Relaxed structures from a DFT study of interstitial C near the interface of Al2O3 on 4H-SiC(0001)

They can include metastable forms and reference structures, such as a clean host or a free molecule. Learned potentials proposed many of the starting structures, and made any amorphous part.

A periodic cell (Al50C76H4O81Si75, charge +2), relaxed in r2SCAN:
286
Lattice="11.0974 0 0 -0.4268 11.0892 0 0.2194 0.2714 24.2736" pbc="T T T"
C 8.161 0.776 0.129
C 10.311 3.058 0.224
C 7.3 3.727 0.215
C 4.265 4.419 0.181
C 6.473 6.636 0.227
C 0.425 8.183 0.221
C 5.572 9.609 0.186
C 0.042 0.068 0.303
C 5.159 1.496 0.322
C 3.416 7.492 0.282
C 8.665 8.89 0.26
C 2.572 10.454 0.295
C 2.194 2.315 0.393
C 1.278 5.213 0.382
C 9.446 5.957 0.431
Si 6.47 0.245 0.809
Si 8.592 2.5 0.793
Si 5.593 3.251 0.842
Si 4.726 6.17 0.766
Si 6.878 8.38 0.792
Si 0.441 1.819 0.892
Si 7.717 5.429 0.905
Si 1.692 6.992 0.872
Si 3.91 9.187 0.905
Si 0.859 9.876 0.892
Si 8.984 10.661 0.857
Si 3.477 1.052 0.989
Si 2.623 4.035 1.012
Si 9.9 7.677 0.994
Si 10.691 4.718 1.054
C 6.458 0.28 2.734
C 8.589 2.504 2.732
C 4.726 6.208 2.713
C 6.896 8.421 2.72
C 3.462 1.042 2.835
C 0.479 1.785 2.789
C 5.592 3.252 2.755
C 7.722 5.454 2.796
C 1.742 6.949 2.783
C 3.88 9.186 2.784
C 0.903 9.908 2.785
C 9.011 10.649 2.762
C 2.609 4.008 2.859
C 10.708 4.723 2.889
C 9.871 7.688 2.851
Si 1.746 0.541 3.422
Si 9.858 1.286 3.396
Si 6.882 2.013 3.365
Si 3.905 2.772 3.439
Si 8.987 4.217 3.433
Si 6.008 4.979 3.388
Si 3.039 5.743 3.419
Si 8.15 7.186 3.407
Si 5.176 7.93 3.359
Si 2.176 8.674 3.412
Si 10.289 9.424 3.42
Si 7.306 10.145 3.378
Si 4.334 10.894 3.415
Si 0.901 3.494 3.464
Si 0.052 6.46 3.461
C 1.756 0.543 5.316
C 9.865 1.288 5.305
C 6.877 2.019 5.282
C 3.899 2.764 5.328
C 0.908 3.495 5.345
C 9.002 4.231 5.327
C 6.015 4.983 5.297
C 3.042 5.729 5.319
C 0.054 6.457 5.343
C 8.153 7.197 5.309
C 5.172 7.936 5.282
C 2.181 8.674 5.311
C 10.294 9.427 5.315
C 7.305 10.149 5.292
C 4.321 10.894 5.309
Si 6.455 0.298 5.91
Si 3.465 1.037 5.932
Si 0.478 1.77 5.94
Si 8.575 2.509 5.928
Si 5.609 3.258 5.924
Si 2.619 3.998 5.941
Si 10.718 4.727 5.945
Si 7.724 5.471 5.921
Si 4.748 6.216 5.926
Si 1.762 6.952 5.943
Si 9.866 7.697 5.923
Si 6.875 8.427 5.913
Si 3.889 9.167 5.917
Si 0.906 9.908 5.934
Si 9.009 10.654 5.918
C 6.447 0.299 7.809
C 3.467 1.041 7.827
C 0.484 1.769 7.833
C 8.573 2.511 7.827
C 5.615 3.265 7.825
C 2.622 3.995 7.835
C 10.723 4.727 7.833
C 7.74 5.478 7.819
C 4.752 6.218 7.834
C 1.766 6.944 7.833
C 9.873 7.699 7.812
C 6.875 8.43 7.832
C 3.882 9.17 7.824
C 0.911 9.903 7.829
C 9.009 10.659 7.819
Si 8.142 0.788 8.45
Si 5.176 1.541 8.438
Si 10.286 2.992 8.438
Si 9.45 5.975 8.439
Si 6.462 6.685 8.442
Si 0.487 8.174 8.448
Si 8.603 8.933 8.414
Si 5.579 9.675 8.418
Si 10.727 11.132 8.446
Si 2.193 2.272 8.46
Si 7.319 3.768 8.462
Si 4.329 4.488 8.452
Si 1.338 5.219 8.459
Si 3.465 7.444 8.46
Si 2.609 10.414 8.462
C 5.18 1.556 10.323
C 10.272 2.976 10.32
C 9.474 5.989 10.316
C 0.494 8.163 10.343
C 8.598 8.935 10.339
C 5.569 9.663 10.346
C 10.724 11.114 10.344
C 8.116 0.781 10.366
C 2.198 2.281 10.384
C 7.333 3.803 10.391
C 4.337 4.489 10.358
C 1.342 5.205 10.365
C 6.482 6.694 10.395
C 3.458 7.441 10.369
C 2.612 10.428 10.385
Si 6.877 8.444 10.671
Si 0.472 1.764 10.924
Si 8.562 2.508 10.921
Si 5.634 3.274 10.94
Si 10.717 4.706 10.927
Si 9.002 10.673 10.937
Si 6.397 0.302 10.994
Si 3.489 1.077 10.986
Si 2.626 4.006 10.969
Si 4.748 6.215 10.971
Si 1.75 6.914 10.98
Si 9.894 7.69 10.953
Si 3.858 9.159 10.973
Si 0.904 9.879 10.962
Si 7.835 5.522 11.054
H 0.463 1.721 12.405
O 10.632 4.623 12.509
H 4.751 6.216 12.465
O 6.148 0.237 12.621
O 8.446 2.466 12.597
O 5.641 3.227 12.615
O 1.816 6.875 12.648
O 9.829 7.84 12.609
O 3.779 9.242 12.632
O 0.858 9.674 12.61
O 9.031 10.699 12.585
O 3.643 1.183 12.672
O 2.776 4.039 12.654
O 8.108 5.657 12.696
O 6.822 8.465 12.687
Al 4.171 10.844 13.489
Al 4.04 2.968 13.585
Al 9.373 4.165 13.651
Al 1.981 8.478 13.721
C 6.715 8.98 13.713
Al 10.224 9.462 13.673
Al 9.562 1.104 13.773
Al 6.916 2.45 13.827
Al 8.842 6.929 13.912
Al 2.5 5.442 13.962
O 10.301 2.696 14.211
O 10.472 11.153 14.406
O 7.944 1.056 14.618
O 8.847 8.699 14.63
O 2.683 10.151 14.604
O 5.193 2.086 14.681
O 7.791 3.844 14.652
O 9.873 5.67 14.748
O 3.907 4.442 14.756
O 2.842 7.102 14.753
O 0.463 8.778 14.803
O 2.03 1.704 14.915
Al 1.077 11.089 14.931
O 1.213 4.581 15.012
Al 0.709 2.829 15.11
O 5.037 10.647 15.208
O 7.562 6.768 15.258
Al 6.66 11.224 15.807
Al 7.617 5.111 15.876
Al 0.071 5.573 16
Al 3.772 9.661 16.125
Al 4.733 1.359 16.23
Al 8.1 8.36 16.248
Al 4.366 4.392 16.455
Al 2.818 7.19 16.517
Al 0.344 8.64 16.645
O 0.535 10.696 16.647
O 10.937 2.401 16.654
O 0.956 6.924 16.664
O 6.191 4.381 16.811
O 4.516 8.041 16.825
O 6.386 1.387 16.93
O 2.283 8.911 16.874
O 7.347 9.995 16.851
O 4.042 2.768 17.139
O 8.976 5.128 17.129
O 3.397 11.168 17.064
O 9.661 8.408 17.179
O 3.229 5.556 17.288
Al 0.183 0.969 17.617
O 0.316 4.732 17.646
O 7.266 7.41 17.699
Al 6.797 2.901 17.796
Al 10.036 3.579 17.766
Al 1.867 10.461 17.906
O 8.502 2.711 18.128
Al 5.612 7.797 18.226
Al 8.703 6.504 18.305
O 1.797 1.109 18.417
Al 1.855 5.177 18.437
O 9.569 11.228 18.526
Al 3.26 2.099 18.579
O 0.555 9.088 18.627
Al 7.134 10.325 18.679
O 5.536 9.511 18.867
Al 9.881 9.072 19.031
O 10.636 2.585 19.218
O 2.364 3.556 19.192
Al 9.117 1.481 19.425
O 6.112 3.474 19.398
O 9.843 7.23 19.429
O 2.675 10.009 19.377
O 7.365 0.828 19.524
O 4.586 1.195 19.49
O 5.361 6.475 19.522
O 8.15 9.261 19.604
O 8.164 5.471 19.664
O 1.676 6.448 19.691
Al 4.297 10.474 19.688
Al 1.766 8.417 19.85
Al 6.494 5.141 19.942
Al 1.01 2.823 20.116
Al 5.848 2.077 20.516
O 3.375 8.134 20.606
Al 9.434 6.26 20.911
O 10.172 9.715 20.916
O 1.497 1.358 21.055
Al 4.416 6.895 21.079
O 9.601 1.176 21.212
O 0.671 4.174 21.179
Al 1.498 5.808 21.439
Al 8.498 9.167 21.411
O 4.505 10.329 21.447
Al 11.132 0.259 21.502
O 1.342 9.076 21.531
O 4.386 2.556 21.627
O 3.411 5.468 21.603
O 11.012 6.826 21.746
O 8.273 7.37 21.684
O 7.177 2.33 21.802
O 6.473 5.153 21.767
O 5.726 7.879 21.864
O 9.244 4.671 21.997
Al 3.009 9.33 22.049
O 7.263 10.355 21.965
Al 2.949 1.431 22.15
Al 8.244 0.937 22.392
Al 7.653 3.949 22.523
Al 5.746 9.597 22.495
Al 3.9 4.064 22.633
Al 6.885 6.782 22.574
Al -0.007 8.488 22.559
Al 10.839 4.186 22.733
O 2.738 10.95 23.044
O 3.507 8.029 23.125
O 9.36 9.118 23.111
O 0.373 0.334 23.151
O 2.572 2.814 23.19
O 1.227 5.24 23.224
H 5.351 1.756 23.502
H 9.717 6.275 23.616

A periodic cell (Al50C76H4O81Si75, charge +2), relaxed in r2SCAN:
286
Lattice="11.0974 0 0 -0.4268 11.0892 0 0.2194 0.2714 24.2736" pbc="T T T"
C 8.161 0.782 0.129
C 10.309 3.067 0.216
C 7.302 3.736 0.206
C 4.268 4.425 0.168
C 6.472 6.644 0.221
C 0.424 8.188 0.217
C 5.568 9.615 0.186
C 0.04 0.074 0.3
C 5.161 1.504 0.315
C 3.413 7.497 0.277
C 8.663 8.896 0.263
C 2.569 10.46 0.294
C 2.195 2.322 0.381
C 1.276 5.221 0.37
C 9.447 5.966 0.422
Si 6.469 0.252 0.808
Si 8.593 2.509 0.788
Si 5.596 3.259 0.836
Si 4.728 6.177 0.762
Si 6.876 8.387 0.791
Si 0.443 1.828 0.883
Si 7.719 5.438 0.898
Si 1.692 6.998 0.871
Si 3.908 9.193 0.904
Si 0.858 9.883 0.891
Si 8.985 10.669 0.857
Si 3.479 1.06 0.982
Si 2.625 4.043 0.998
Si 10.693 4.726 1.048
Si 9.9 7.683 0.996
C 6.466 0.289 2.729
C 8.597 2.516 2.724
C 5.6 3.265 2.747
C 4.734 6.22 2.706
C 6.903 8.432 2.716
C 3.471 1.052 2.827
C 0.488 1.797 2.779
C 2.617 4.021 2.846
C 7.73 5.466 2.787
C 1.75 6.961 2.779
C 9.879 7.698 2.848
C 3.888 9.197 2.78
C 0.912 9.916 2.782
C 9.02 10.658 2.757
C 10.716 4.735 2.88
Si 1.756 0.552 3.415
Si 9.868 1.296 3.387
Si 6.891 2.024 3.359
Si 3.913 2.784 3.429
Si 8.996 4.231 3.426
Si 6.018 4.992 3.383
Si 3.049 5.755 3.413
Si 8.158 7.198 3.405
Si 5.185 7.943 3.359
Si 2.188 8.686 3.413
Si 10.3 9.435 3.418
Si 7.315 10.156 3.376
Si 4.343 10.905 3.412
Si 0.911 3.506 3.455
Si 0.063 6.471 3.459
C 1.773 0.556 5.308
C 9.881 1.3 5.29
C 6.892 2.033 5.273
C 3.913 2.779 5.316
C 0.924 3.511 5.333
C 9.018 4.249 5.317
C 6.031 5.001 5.29
C 3.06 5.747 5.312
C 0.073 6.474 5.338
C 8.17 7.212 5.305
C 5.189 7.952 5.28
C 2.204 8.691 5.313
C 10.315 9.439 5.311
C 7.323 10.163 5.285
C 4.339 10.909 5.306
Si 6.474 0.31 5.907
Si 3.482 1.051 5.925
Si 0.494 1.784 5.926
Si 8.594 2.524 5.91
Si 5.623 3.274 5.911
Si 2.636 4.016 5.931
Si 10.735 4.744 5.936
Si 7.741 5.489 5.919
Si 4.766 6.235 5.926
Si 1.782 6.969 5.943
Si 9.883 7.711 5.92
Si 6.893 8.444 5.915
Si 3.914 9.185 5.927
Si 0.929 9.923 5.934
Si 9.03 10.666 5.91
C 6.477 0.315 7.806
C 3.489 1.06 7.816
C 0.506 1.786 7.811
C 8.602 2.53 7.8
C 5.635 3.285 7.804
C 2.644 4.021 7.818
C 10.747 4.748 7.824
C 7.762 5.499 7.817
C 4.777 6.242 7.833
C 1.791 6.968 7.834
C 9.896 7.716 7.808
C 6.903 8.448 7.826
C 3.921 9.194 7.842
C 0.945 9.919 7.833
C 9.04 10.668 7.809
Si 8.181 0.808 8.418
Si 5.198 1.562 8.421
Si 2.215 2.299 8.439
Si 10.314 3.011 8.416
Si 7.34 3.777 8.433
Si 4.353 4.51 8.442
Si 9.475 5.996 8.432
Si 0.506 8.19 8.445
Si 8.619 8.943 8.421
Si 5.631 9.687 8.448
Si -0.339 11.15 8.431
Si 1.364 5.241 8.451
Si 6.487 6.718 8.456
Si 3.493 7.468 8.469
Si 2.647 10.438 8.477
C 8.182 0.806 10.325
C 5.209 1.585 10.296
C 2.218 2.319 10.332
C 10.308 2.997 10.296
C 7.362 3.793 10.349
C 4.362 4.512 10.347
C 9.498 6.008 10.322
C 8.627 8.946 10.335
C -0.329 11.133 10.332
C 1.367 5.238 10.356
C 6.511 6.716 10.395
C 3.491 7.475 10.381
C 0.51 8.181 10.352
C 5.648 9.695 10.391
C 2.66 10.461 10.417
Si 6.464 0.378 10.923
Si 0.518 1.791 10.898
Si 8.61 2.523 10.891
Si 5.66 3.295 10.924
Si 10.749 4.719 10.915
Si 6.931 8.442 10.889
Si 0.958 9.898 10.935
Si 9.046 10.679 10.892
Si 3.512 1.148 11.02
Si 2.648 4.033 10.957
Si 7.836 5.498 10.985
Si 4.779 6.234 10.975
Si 1.78 6.943 10.982
Si 9.9 7.715 10.953
Si 3.927 9.198 10.986
H 0.514 1.746 12.377
O 10.643 4.6 12.498
H 4.777 6.225 12.467
O 6.359 0.5 12.583
O 3.585 1.451 12.614
O 8.515 2.457 12.582
O 5.7 3.277 12.593
O 2.783 4.108 12.634
O 8.099 5.51 12.632
O 1.791 6.901 12.649
O 7.176 8.305 12.646
O 4.017 9.234 12.635
O 0.883 9.644 12.591
O 9.097 10.672 12.562
O 9.783 7.869 12.691
Al 4.086 2.946 13.523
Al 10.387 9.523 13.478
Al 5.166 10.264 13.464
Al 9.39 3.999 13.597
C 6.843 9.128 13.593
Al 8.854 6.677 13.737
Al 9.592 1.048 13.786
Al 6.901 2.372 13.779
Al 1.842 8.365 13.832
Al 2.489 5.377 13.979
O 10.368 2.606 14.195
O 10.529 11.088 14.387
O 7.814 3.778 14.634
O 7.674 9.214 14.577
O 7.99 1.022 14.659
O 5.248 2.107 14.681
O 3.904 4.413 14.748
O 9.846 5.516 14.71
O 2.511 9.897 14.675
O 2.752 7.022 14.795
O 0.206 8.585 14.768
O 2.059 1.681 15.026
O 1.199 4.538 15.041
Al 1.147 11.091 14.962
Al 0.73 2.794 15.152
O 7.756 6.818 15.196
O 5.12 10.532 15.244
Al 7.703 5.089 15.816
Al 6.712 11.229 15.9
Al 0.018 5.514 16.011
Al 3.695 9.604 16.071
Al 4.704 1.356 16.175
Al 7.899 8.372 16.295
Al 4.377 4.376 16.435
Al 2.751 7.14 16.553
Al 0.247 8.597 16.641
O 0.491 10.637 16.631
O 10.889 2.353 16.658
O 0.87 6.885 16.681
O 6.221 4.409 16.771
O 4.474 8.003 16.8
O 6.35 1.382 16.942
O 2.232 8.84 16.942
O 9.536 8.408 17.042
O 7.311 10.022 17.011
O 3.358 11.132 16.976
O 4.051 2.758 17.138
O 9.007 5.133 17.115
O 3.21 5.519 17.296
Al 0.166 0.927 17.616
O 0.316 4.668 17.656
O 7.164 7.367 17.66
Al 6.773 2.918 17.764
Al 10.026 3.54 17.782
Al 1.837 10.425 17.874
O 8.477 2.692 18.134
Al 5.519 7.769 18.237
Al 8.661 6.518 18.27
O 1.788 1.082 18.374
Al 1.843 5.134 18.445
Al 3.245 2.08 18.562
O 0.468 9.065 18.611
O 9.57 11.19 18.559
Al 7.028 10.31 18.777
O 5.451 9.47 18.906
Al 9.817 9.149 19.056
O 10.617 2.553 19.229
O 2.351 3.523 19.201
Al 9.093 1.462 19.439
O 6.09 3.468 19.376
O 9.78 7.273 19.385
O 2.602 10.002 19.373
O 4.556 1.167 19.477
O 5.31 6.461 19.53
O 7.319 0.831 19.57
O 8.125 5.487 19.632
O 8.085 9.25 19.639
O 1.646 6.426 19.676
Al 4.219 10.453 19.705
Al 1.703 8.404 19.837
Al 6.46 5.134 19.934
Al 0.99 2.81 20.126
Al 5.849 2.053 20.49
O 3.322 8.127 20.602
Al 9.405 6.277 20.877
O 10.129 9.727 20.907
O 1.487 1.343 21.046
Al 4.378 6.902 21.093
O 9.58 1.169 21.217
O 0.653 4.168 21.176
Al 1.481 5.8 21.429
Al 8.472 9.165 21.438
Al 11.116 0.255 21.504
O 1.299 9.084 21.525
O 4.465 10.317 21.453
O 4.384 2.542 21.611
O 3.39 5.46 21.599
O 10.989 6.831 21.709
O 8.254 7.368 21.684
O 7.166 2.336 21.797
O 6.454 5.15 21.758
O 5.704 7.878 21.857
O 9.226 4.681 21.972
O 7.235 10.358 21.976
Al 2.943 1.43 22.142
Al 2.965 9.324 22.054
Al 8.224 0.942 22.399
Al 7.642 3.953 22.514
Al 5.715 9.595 22.499
Al 3.906 4.058 22.621
Al 6.864 6.779 22.568
Al -0.023 8.472 22.568
Al 10.815 4.202 22.727
O 2.715 10.95 23.042
O 0.361 0.337 23.149
O 3.494 8.025 23.116
O 9.352 9.115 23.112
O 2.571 2.82 23.177
O 1.202 5.264 23.213
H 5.356 1.763 23.494
H 9.714 6.286 23.607

A periodic cell (Al50C76H4O81Si75, charge +2), relaxed in r2SCAN:
286
Lattice="11.0974 0 0 -0.4268 11.0892 0 0.2194 0.2714 24.2736" pbc="T T T"
C 8.16 0.792 0.125
C 10.309 3.076 0.226
C 7.298 3.742 0.215
C 4.262 4.434 0.18
C 6.471 6.652 0.225
C 0.423 8.201 0.212
C 5.571 9.625 0.183
C 0.041 0.085 0.298
C 5.157 1.513 0.319
C 3.415 7.508 0.28
C 8.662 8.907 0.258
C 2.571 10.47 0.292
C 2.192 2.332 0.391
C 1.276 5.231 0.383
C 9.444 5.974 0.428
Si 6.468 0.262 0.805
Si 8.59 2.517 0.792
Si 5.591 3.266 0.841
Si 4.725 6.186 0.764
Si 6.876 8.396 0.79
Si 0.438 1.836 0.89
Si 7.715 5.445 0.903
Si 1.689 7.011 0.869
Si 3.908 9.203 0.902
Si 0.857 9.892 0.887
Si 8.983 10.677 0.853
Si 3.474 1.068 0.987
Si 2.62 4.051 1.011
Si 9.898 7.694 0.989
Si 10.689 4.736 1.055
C 6.454 0.296 2.73
C 8.585 2.521 2.731
C 4.723 6.224 2.71
C 6.892 8.437 2.717
C 3.458 1.058 2.832
C 0.475 1.802 2.787
C 5.588 3.269 2.753
C 7.718 5.47 2.794
C 1.737 6.966 2.78
C 9.867 7.705 2.846
C 3.877 9.203 2.781
C 0.899 9.924 2.781
C 9.008 10.666 2.758
C 2.604 4.024 2.857
C 10.703 4.739 2.889
Si 1.742 0.558 3.418
Si 9.853 1.302 3.394
Si 6.878 2.029 3.363
Si 3.9 2.789 3.437
Si 8.982 4.234 3.433
Si 6.004 4.995 3.387
Si 3.035 5.759 3.416
Si 8.146 7.203 3.405
Si 5.172 7.946 3.356
Si 2.172 8.691 3.409
Si 10.285 9.441 3.416
Si 7.302 10.162 3.375
Si 4.33 10.911 3.411
Si 0.896 3.51 3.463
Si 0.047 6.477 3.459
C 1.749 0.559 5.312
C 9.858 1.305 5.303
C 6.871 2.035 5.28
C 3.893 2.781 5.325
C 0.902 3.512 5.343
C 8.995 4.248 5.328
C 6.01 5 5.295
C 3.036 5.746 5.317
C 0.047 6.474 5.341
C 8.148 7.213 5.307
C 5.167 7.951 5.278
C 2.175 8.691 5.307
C 10.287 9.443 5.311
C 7.299 10.165 5.287
C 4.315 10.911 5.305
Si 6.449 0.313 5.907
Si 3.459 1.054 5.927
Si 0.471 1.786 5.937
Si 8.568 2.526 5.928
Si 5.603 3.274 5.922
Si 2.612 4.014 5.939
Si 10.711 4.745 5.944
Si 7.717 5.489 5.922
Si 4.742 6.233 5.923
Si 1.755 6.968 5.94
Si 9.859 7.714 5.922
Si 6.87 8.444 5.909
Si 3.883 9.183 5.911
Si 0.898 9.924 5.929
Si 9.002 10.67 5.916
C 6.44 0.314 7.805
C 3.459 1.058 7.82
C 0.476 1.785 7.829
C 8.564 2.529 7.826
C 5.609 3.282 7.823
C 2.614 4.012 7.833
C 10.714 4.744 7.832
C 7.73 5.497 7.823
C 4.745 6.234 7.832
C 1.755 6.959 7.83
C 9.863 7.716 7.812
C 6.868 8.448 7.826
C 3.874 9.185 7.816
C 0.901 9.919 7.822
C 9.001 10.674 7.817
Si 8.135 0.804 8.447
Si 5.169 1.557 8.433
Si 10.278 3.008 8.435
Si 4.321 4.502 8.449
Si 9.441 5.993 8.441
Si 6.453 6.712 8.442
Si 0.478 8.191 8.445
Si 8.592 8.948 8.418
Si 5.573 9.686 8.412
Si 2.599 10.431 8.45
Si 10.718 11.147 8.442
Si 2.185 2.288 8.455
Si 7.309 3.786 8.466
Si 1.329 5.234 8.457
Si 3.454 7.459 8.451
C 5.171 1.571 10.317
C 10.263 2.991 10.316
C 9.462 6.008 10.318
C 0.486 8.18 10.341
C 8.594 8.953 10.341
C 5.553 9.682 10.336
C 10.715 11.131 10.338
C 8.109 0.797 10.36
C 2.189 2.295 10.379
C 7.323 3.821 10.4
C 4.327 4.499 10.357
C 1.33 5.218 10.367
C 6.466 6.715 10.4
C 3.445 7.455 10.357
C 2.596 10.446 10.365
Si 6.876 8.474 10.734
Si 0.464 1.779 10.919
Si 8.555 2.522 10.921
Si 5.624 3.284 10.947
Si 10.701 4.721 10.924
Si 3.834 9.178 10.95
Si 8.996 10.69 10.936
Si 6.389 0.317 10.983
Si 3.48 1.087 10.974
Si 2.616 4.016 10.968
Si 4.729 6.225 10.959
Si 1.74 6.929 10.976
Si 9.888 7.707 10.957
Si 0.895 9.898 10.959
Si 7.82 5.548 11.06
H 0.455 1.738 12.4
O 10.599 4.635 12.504
H 4.719 6.216 12.453
O 6.157 0.238 12.607
O 8.446 2.471 12.597
O 5.626 3.216 12.625
O 1.815 6.887 12.642
O 9.84 7.85 12.613
O 3.735 9.259 12.605
O 0.859 9.701 12.606
O 9.027 10.714 12.582
O 3.637 1.181 12.657
O 2.77 4.039 12.653
O 8.064 5.729 12.7
C 6.571 8.441 12.694
Al 4.191 10.845 13.489
Al 4.008 2.929 13.587
Al 9.38 4.161 13.671
O 6.064 8.255 13.678
Al 1.994 8.495 13.699
Al 10.203 9.467 13.682
Al 9.56 1.105 13.774
Al 6.916 2.437 13.813
Al 8.84 6.951 13.932
Al 2.515 5.441 13.958
O 10.306 2.697 14.218
O 10.471 11.16 14.41
O 7.944 1.063 14.619
O 7.786 3.845 14.642
O 8.815 8.711 14.614
O 2.708 10.167 14.596
O 5.163 2.007 14.665
O 2.863 7.102 14.741
O 3.913 4.417 14.76
O 9.88 5.669 14.751
O 0.477 8.794 14.792
O 2.046 1.712 14.886
Al 1.09 11.086 14.902
O 1.224 4.583 15.003
Al 0.722 2.831 15.105
O 5.133 10.498 15.138
O 7.596 6.755 15.305
Al 6.661 11.214 15.798
Al 7.628 5.099 15.885
Al 0.088 5.58 15.991
Al 3.821 9.638 16.091
Al 8.12 8.365 16.247
Al 4.719 1.403 16.259
Al 4.372 4.405 16.46
Al 2.833 7.193 16.507
Al 0.365 8.652 16.635
O 0.569 10.702 16.628
O 10.967 2.404 16.656
O 0.971 6.932 16.652
O 6.197 4.368 16.811
O 4.535 8.018 16.827
O 6.38 1.386 16.914
O 2.312 8.915 16.853
O 7.367 10.005 16.856
O 3.454 11.149 17.023
O 8.979 5.111 17.142
O 4.034 2.79 17.161
O 9.684 8.43 17.168
O 3.232 5.56 17.288
Al 0.22 0.964 17.605
O 0.326 4.742 17.638
O 7.283 7.425 17.719
Al 6.812 2.889 17.799
Al 10.05 3.579 17.761
Al 1.913 10.467 17.872
O 8.519 2.695 18.106
Al 5.625 7.795 18.23
Al 8.706 6.495 18.307
O 1.838 1.111 18.392
Al 1.855 5.194 18.437
O 9.617 11.233 18.532
Al 3.263 2.13 18.613
O 0.575 9.091 18.614
Al 7.141 10.323 18.674
O 5.548 9.509 18.87
Al 9.899 9.078 19.015
O 10.64 2.606 19.224
O 2.359 3.576 19.209
Al 9.136 1.477 19.413
O 6.125 3.477 19.396
O 9.848 7.234 19.419
O 2.697 10.016 19.355
O 7.381 0.831 19.506
O 4.598 1.206 19.487
O 5.366 6.475 19.524
O 8.173 9.28 19.601
O 8.17 5.471 19.671
O 1.682 6.464 19.69
Al 4.313 10.481 19.685
Al 1.782 8.434 19.839
Al 6.5 5.145 19.944
Al 1 2.851 20.132
Al 5.848 2.09 20.522
O 3.387 8.148 20.602
Al 9.438 6.274 20.91
O 10.188 9.714 20.927
O 1.501 1.375 21.045
Al 4.421 6.905 21.078
O 9.605 1.179 21.205
O 0.664 4.201 21.186
Al 1.498 5.831 21.441
Al 8.504 9.181 21.406
O 4.511 10.344 21.445
Al 11.138 0.268 21.495
O 1.356 9.094 21.52
O 4.382 2.571 21.622
O 3.41 5.484 21.603
O 11.014 6.847 21.743
O 8.276 7.384 21.679
O 7.179 2.34 21.8
O 6.473 5.163 21.769
O 5.73 7.891 21.861
O 9.242 4.688 22.002
Al 3.018 9.343 22.046
O 7.265 10.367 21.958
Al 2.945 1.445 22.151
Al 8.248 0.947 22.388
Al 7.654 3.961 22.525
Al -0.007 8.516 22.543
Al 5.751 9.609 22.493
Al 3.897 4.081 22.633
Al 6.889 6.795 22.572
Al 10.835 4.211 22.741
O 2.742 10.964 23.041
O 0.381 0.355 23.145
O 3.51 8.043 23.123
O 9.356 9.137 23.11
O 2.569 2.83 23.187
O 1.225 5.26 23.226
H 5.349 1.773 23.499
H 9.715 6.292 23.614
